Compound & Case & Functional & Remark & Result \\
\hline
amorphous In-Ga-Zn-O (In:Ga:Zn = 3:1:1) & O atom (bonded to 1 In and 3 Zn; 2.91 Å from the defect) at an O vacancy holding one H (charge -1; as H on metal; the missing O was bonded to 3 In; nearest metals In at 1.8 Å, In at 2.0 Å, In at 2.5 Å, Zn at 2.6 Å and In at 3.6 Å) & DFT (r2SCAN) & not checked against measurements; a learned potential made the glass; metals trap two of the electrons, and in HSE06 such forms are almost never as stable as charge +1; without the cell's charged background, about 0.2 eV higher per unit of positive charge; with the core hole its sign may differ & initial-state O 1s binding-energy shift (relative to its element's mean in the defect-free film) -0.29 eV; initial-state O 1s binding-energy shift (relative to the same atom without the defect) -0.24 eV \\
amorphous In-Ga-Zn-O (In:Ga:Zn = 1:4:1) & O atom (bonded to 3 Ga; 3.53 Å from the defect) at an O vacancy holding one H (charge -1; as H on metal; the missing O was bonded to 1 In and 2 Ga; nearest metals Ga at 1.4 Å, In at 1.9 Å, Ga at 2.1 Å, In at 3.4 Å and Ga at 3.5 Å) & DFT (r2SCAN) & not checked against measurements; a learned potential made the glass; metals trap two of the electrons, and in HSE06 such forms are almost never as stable as charge +1; without the cell's charged background, about 0.2 eV higher per unit of positive charge; with the core hole its sign may differ & initial-state O 1s binding-energy shift (relative to its element's mean in the defect-free film) 0.05 eV; initial-state O 1s binding-energy shift (relative to the same atom without the defect) -0.10 eV \\
InGaZnO$_4$ in the amorphous phase & O atom (bonded to 2 In and 1 Ga; 3.43 Å from the defect) at an O vacancy (charge +2; the missing O was bonded to 3 In and 1 Ga; nearest metals In at 2.2 Å, Ga at 2.2 Å, In at 2.4 Å, In at 2.9 Å and Zn at 3.5 Å) & DFT (r2SCAN) & not checked against measurements; a learned potential made the glass; without the cell's charged background, about 0.2 eV higher per unit of positive charge; with the core hole its sign may differ & initial-state O 1s binding-energy shift (relative to its element's mean in the defect-free film) -0.25 eV; initial-state O 1s binding-energy shift (relative to the same atom without the defect) 0.09 eV \\
amorphous In-Ga-Zn-O (In:Ga:Zn = 2:1:1) & O atom (bonded to 2 In, 1 Ga and 1 Zn; 2.47 Å from the defect) at interstitial H (charge -1; as a hydroxyl; nearest metals Ga at 2.4 Å, In at 2.5 Å, In at 2.6 Å, Zn at 2.7 Å and In at 3.0 Å) & DFT (r2SCAN) & not checked against measurements; a learned potential made the glass; it may ionize in a larger cell; metals trap two of the electrons, and in HSE06 such forms are almost never as stable as charge +1; without the cell's charged background, about 0.2 eV higher per unit of positive charge; with the core hole its sign may differ & initial-state O 1s binding-energy shift (relative to its element's mean in the defect-free film) -0.23 eV; initial-state O 1s binding-energy shift (relative to the same atom without the defect) -0.25 eV \\
In$_2$O$_3$ in the amorphous phase & O atom (bonded to 3 In; 2.40 Å from the defect) at interstitial H (charge +1; as a hydroxyl; nearest metals In at 2.6 Å, In at 2.6 Å, In at 2.8 Å, In at 2.8 Å and In at 3.5 Å) & DFT (r2SCAN) & not checked against measurements; a learned potential made the glass; without the cell's charged background, about 0.2 eV higher per unit of positive charge; with the core hole its sign may differ & initial-state O 1s binding-energy shift (relative to its element's mean in the defect-free film) 0.17 eV; initial-state O 1s binding-energy shift (relative to the same atom without the defect) 0.14 eV \\
amorphous In-Ga-Zn oxide (In:Ga:Zn = 2:2:1) & O atom (neighbours Zn at 1.94 Å (which has 4 O), Ga at 1.98 Å (5 O), Ga at 2.00 Å (5 O), In at 2.36 Å (6 O)), defect-free, quenched sample 4 & DFT (r2SCAN) & not checked against measurements; a learned potential made the glass & initial-state O 1s binding-energy shift (relative to its element's mean in the defect-free film) 0.39 eV \\
amorphous In-Ga mixed oxide with a molar In-to-Ga ratio of 1:1 & O atom (bonded to 1 In and 2 Ga; 3.57 Å from the defect) at interstitial H (charge +1; as a hydroxyl; nearest metals In at 2.7 Å, In at 2.7 Å, In at 2.9 Å, Ga at 2.9 Å and In at 3.0 Å) & DFT (r2SCAN) & not checked against measurements; a learned potential made the glass; without the cell's charged background, about 0.2 eV higher per unit of positive charge; with the core hole its sign may differ & initial-state O 1s binding-energy shift (relative to its element's mean in the defect-free film) -0.02 eV; initial-state O 1s binding-energy shift (relative to the same atom without the defect) 0.04 eV \\
amorphous In-Ga mixed oxide with a molar In-to-Ga ratio of 1:2 & O atom (bonded to 1 In and 2 Ga; 2.47 Å from the defect) at interstitial H (charge -1; as H on metal; nearest metals In at 1.9 Å, In at 1.9 Å, Ga at 2.7 Å, Ga at 2.8 Å and Ga at 3.3 Å) & DFT (r2SCAN) & not checked against measurements; a learned potential made the glass; usually not the lowest form at this charge; without the cell's charged background, about 0.2 eV higher per unit of positive charge; with the core hole its sign may differ & initial-state O 1s binding-energy shift (relative to its element's mean in the defect-free film) 0.13 eV; initial-state O 1s binding-energy shift (relative to the same atom without the defect) -0.29 eV \\
amorphous In-Ga-Zn oxide (In:Ga:Zn = 4:2:3) & O atom (neighbours Zn at 2.02 Å (which has 5 O), In at 2.09 Å (4 O), In at 2.32 Å (5 O), In at 2.33 Å (5 O); 2.53 Å from the defect) at an O vacancy (charge +2; the missing O was bonded to 1 In, 1 Ga and 1 Zn; nearest metals Zn at 2.1 Å, Ga at 2.4 Å, In at 2.5 Å, In at 3.0 Å and Zn at 3.0 Å) & DFT (r2SCAN) & not checked against measurements; a learned potential made the glass; without the cell's charged background, about 0.2 eV higher per unit of positive charge; with the core hole its sign may differ & initial-state O 1s binding-energy shift (relative to its element's mean in the defect-free film) 0.54 eV; initial-state O 1s binding-energy shift (relative to the same atom without the defect) 0.39 eV \\
amorphous In-Ga-Zn oxide (In:Ga:Zn = 1:1:4) & O atom (neighbours Zn at 1.94 Å (which has 5 O), Zn at 2.02 Å (4 O), In at 2.08 Å (5 O), Zn at 2.19 Å (4 O); 2.21 Å from the defect) at an O vacancy holding one H (charge -1; as H on metal; the missing O was bonded to 1 In and 3 Zn; nearest metals Ga at 1.5 Å, In at 1.8 Å, Zn at 2.5 Å, Zn at 2.6 Å and Zn at 3.3 Å) & DFT (r2SCAN) & not checked against measurements; a learned potential made the glass; metals trap two of the electrons, and in HSE06 such forms are almost never as stable as charge +1; without the cell's charged background, about 0.2 eV higher per unit of positive charge; with the core hole its sign may differ & initial-state O 1s binding-energy shift (relative to its element's mean in the defect-free film) -1.10 eV; initial-state O 1s binding-energy shift (relative to the same atom without the defect) -0.71 eV \\
amorphous In-Ga-Zn oxide (In:Ga:Zn = 1:3:2) & O atom (bonded to 2 Ga and 2 Zn; 3.17 Å from the defect) at an O vacancy (charge 0; the missing O was bonded to 1 In, 1 Ga and 2 Zn; nearest metals Ga at 1.5 Å, Zn at 1.5 Å, Zn at 2.3 Å, In at 2.7 Å and Ga at 3.4 Å) & DFT (r2SCAN) & not checked against measurements; a learned potential made the glass; with the core hole its sign may differ & initial-state O 1s binding-energy shift (relative to its element's mean in the defect-free film) 0.57 eV; initial-state O 1s binding-energy shift (relative to the same atom without the defect) -0.37 eV \\
amorphous In-Ga-Zn-O (In:Ga:Zn = 2:3:1) & O atom (bonded to 1 In, 1 Ga and 1 Zn; 3.45 Å from the defect) at interstitial H (charge +1; as a hydroxyl; nearest metals In at 2.7 Å, In at 2.8 Å, In at 2.9 Å, In at 2.9 Å and In at 3.0 Å) & DFT (r2SCAN) & not checked against measurements; a learned potential made the glass; without the cell's charged background, about 0.2 eV higher per unit of positive charge; with the core hole its sign may differ & initial-state O 1s binding-energy shift (relative to its element's mean in the defect-free film) 0.20 eV; initial-state O 1s binding-energy shift (relative to the same atom without the defect) 0.17 eV \\
amorphous In-Ga-Zn-O (In:Ga:Zn = 2:1:2) & O atom (bonded to 3 In and 1 Zn; 3.92 Å from the defect) at interstitial H (charge -1; as H on metal; nearest metals In at 1.8 Å, In at 2.0 Å, In at 3.0 Å, Ga at 3.0 Å and Zn at 3.2 Å) & DFT (r2SCAN) & not checked against measurements; a learned potential made the glass; usually not the lowest form at this charge; without the cell's charged background, about 0.2 eV higher per unit of positive charge; with the core hole its sign may differ & initial-state O 1s binding-energy shift (relative to its element's mean in the defect-free film) 0.01 eV; initial-state O 1s binding-energy shift (relative to the same atom without the defect) -0.10 eV \\
amorphous In-Ga-Zn-O (In:Ga:Zn = 1:1:2) & O atom (bonded to 1 Ga and 2 Zn; 3.91 Å from the defect) at an O vacancy (charge 0; the missing O was bonded to 1 In, 1 Ga and 2 Zn; nearest metals In at 1.5 Å, Zn at 2.2 Å, Zn at 2.3 Å, Ga at 2.7 Å and Zn at 3.5 Å) & DFT (r2SCAN) & not checked against measurements; a learned potential made the glass; with the core hole its sign may differ & initial-state O 1s binding-energy shift (relative to its element's mean in the defect-free film) -0.57 eV; initial-state O 1s binding-energy shift (relative to the same atom without the defect) -0.15 eV \\
amorphous In-Ga-Zn-O (In:Ga:Zn = 10:1:1) & O atom (bonded to 3 In; 3.19 Å from the defect) at an O vacancy (charge 0; the missing O was bonded to 2 In and 1 Zn; nearest metals In at 1.7 Å, In at 1.9 Å, Zn at 2.1 Å, In at 3.4 Å and In at 3.5 Å) & DFT (r2SCAN) & not checked against measurements; a learned potential made the glass; it may ionize in a larger cell; with the core hole its sign may differ & initial-state O 1s binding-energy shift (relative to its element's mean in the defect-free film) -0.79 eV; initial-state O 1s binding-energy shift (relative to the same atom without the defect) -0.05 eV \\
amorphous In-Ga-Zn-O (In:Ga:Zn = 4:1:1) & O atom (bonded to 4 In; 3.32 Å from the defect) at interstitial H (charge +1; as a hydroxyl; nearest metals Ga at 2.4 Å, In at 2.6 Å, In at 2.6 Å, In at 2.9 Å and Ga at 3.2 Å) & DFT (r2SCAN) & not checked against measurements; a learned potential made the glass; without the cell's charged background, about 0.2 eV higher per unit of positive charge; with the core hole its sign may differ & initial-state O 1s binding-energy shift (relative to its element's mean in the defect-free film) 0.84 eV; initial-state O 1s binding-energy shift (relative to the same atom without the defect) 0.23 eV \\